Computed values

Task: estimate the revPBE result for the (001) surface plane of CdSb (cadmium monoantimonide) (Pbca) (17.1 Å film) (remark: doubtful: it includes the strain energy of another functional's geometry).
Answer: E_surf 0.18 J m-2

Task: estimate the rev-vdW-DF2 result for the rock-salt scandium mononitride(001) surface (Fm-3m) (13.6 Å film).
Answer: E_surf 1.49 J m-2

Q: What does revPBE give for the corundum-type indium sesquioxide(0001) surface (7.4 Å film) (remark: doubtful: it includes the strain energy of another functional's geometry)?
A: The E_surf is 0.92 J m-2.

Task: estimate the SevenNet-l3i5 (machine-learned potential) result for the α-elemental iron(001) surface (9.8 Å film).
Answer: E_surf 2.28 J m-2
In the lab, Fe (Im-3m) shows a mean surface energy of 2.1 J/m² (generally measured just below the melting point).

Task: estimate the vdW-DF-C09 result for the (11-20) surface of Mg3ZnO4 (R-3m) (4.5 Å film) (remark: doubtful: it includes the strain energy of another functional's geometry).
Answer: E_surf 2.65 J m-2

Task: estimate the PBE result for the Si4TiZr(110) surface (F222) (8.6 Å film).
Answer: E_surf 1.98 J m-2

Task: estimate the r2SCAN+rVV10 result for the NbNi3(100) surface (Pmmn) (8.4 Å film) (remark: doubtful: it includes the strain energy of another functional's geometry).
Answer: E_surf 2.69 J m-2

Q: What does r2SCAN+D3(BJ)-ATM give for the S3Se2Zn5(11-20) surface (R3m) (3.9 Å film) (remark: doubtful: it includes the strain energy of another functional's geometry)?
A: The E_surf is 0.48 J m-2.

Q: What does MACE-MPA-0 (machine-learned potential) give for the (11-20) surface of gamma-MoC (P-6m2) (8.7 Å film)?
A: The E_surf is 3.20 J m-2.

Task: estimate the LDA result for the Al5As3PSb(010) surface (Cm) (8.1 Å film) (remark: doubtful: it includes the strain energy of another functional's geometry).
Answer: E_surf 0.87 J m-2

Q: What does r2SCAN give for the (110) surface of Ba2CaMoO6 (Fm-3m) (5.9 Å film)?
A: The E_surf is 0.97 J m-2.

Q: What does WC give for the Ge2NiPt(100) surface (Pmn21) (7.2 Å film) (remark: doubtful: it includes the strain energy of another functional's geometry)?
A: The E_surf is 1.48 J m-2.

Q: What does PBEsol give for the A-type gadolinium(III) oxide(0001) surface (5.8 Å film)?
A: The E_surf is 0.87 J m-2.

Task: estimate the PBEsol result for the (010) surface of LiC (Immm) (4.8 Å film).
Answer: E_surf 0.85 J m-2

Task: estimate the PBE result for the (0001) surface of Rb3Bi (P63/mmc) (17.4 Å film).
Answer: E_surf 0.15 J m-2

Q: What does WC give for the rock-salt hafnium monocarbide(001) surface (18.4 Å film) (remark: doubtful: it includes the strain energy of another functional's geometry)?
A: The E_surf is 2.01 J m-2.
Experiment gives HfC (phase not stated) a mean surface energy of 2.13 J/m² (1723 K, multiphase equilibrium).

Task: estimate the MACE-MPA-0 (machine-learned potential) result for the cementite-type PPd3(010) surface (7.4 Å film).
Answer: E_surf 1.13 J m-2

Q: What does PBEsol give for the (11-20) surface of Al2PSb (P3m1) (6.1 Å film)?
A: The E_surf is 0.63 J m-2.

Task: estimate the PBEsol result for the hexagonal close-packed ruthenium metal(10-10) surface (9.4 Å film) (remark: doubtful: it includes the strain energy of another functional's geometry).
Answer: E_surf 3.39 J m-2

Q: What does PET-OMAD-S+D3(BJ) (machine-learned potential) give for the delafossite copper indium oxide(10-10) surface (R-3m) (5.7 Å film)?
A: The E_surf is 1.64 J m-2.

Q: What does PBE give for the NbSi4W(100) surface (C2/m) (16.0 Å film) (remark: doubtful: it includes the strain energy of another functional's geometry)?
A: The E_surf is 2.13 J m-2.

Task: estimate the PET-OMAD-S (machine-learned potential) result for the (11-20) surface of B2AsSb (R3m) (5.3 Å film).
Answer: E_surf 1.27 J m-2

Q: What does PBEsol give for the Ga2InO6Sc(10-10) surface (P-3m1) (5.7 Å film)?
A: The E_surf is 0.88 J m-2.

Q: What does PBEsol give for the MoN2V(11-20) surface (P-6m2) (4.2 Å film)?
A: The E_surf is 2.81 J m-2.

Task: estimate the PET-OMat-S (machine-learned potential) result for the IPZn2(11-20) surface (P3m1) (6.0 Å film).
Answer: E_surf 0.25 J m-2

Q: What does r2SCAN give for the CdPb3Te4(100) surface (C2/m) (21.9 Å film) (remark: doubtful: it includes the strain energy of another functional's geometry)?
A: The E_surf is 0.38 J m-2.

Task: estimate the PBE result for the Au2Sc(001) surface (I4/mmm) (4.4 Å film).
Answer: E_surf 1.14 J m-2

Q: What does r2SCAN+SOC give for the N2NbTa(11-20) surface (P-6m2) (7.4 Å film) (remark: doubtful: it includes the strain energy of another functional's geometry)?
A: The E_surf is 2.80 J m-2.

Task: estimate the PBEsol result for the Al5N2P3(11-20) surface (R3m) (3.6 Å film) (remark: doubtful: it includes the strain energy of another functional's geometry).
Answer: E_surf 0.54 J m-2

Q: What does PBEsol give for the monoclinic caustic soda(010) surface (6.7 Å film)?
A: The E_surf is 0.41 J m-2.

Task: estimate the PET-OMat-S (machine-learned potential) result for the Al2AsBi(11-20) surface (R3m) (6.4 Å film).
Answer: E_surf 0.44 J m-2

Task: estimate the PBEsol result for the (0001) surface of Au2InGa2 (P63/mmc) (19.7 Å film) (remark: doubtful: it includes the strain energy of another functional's geometry).
Answer: E_surf 0.79 J m-2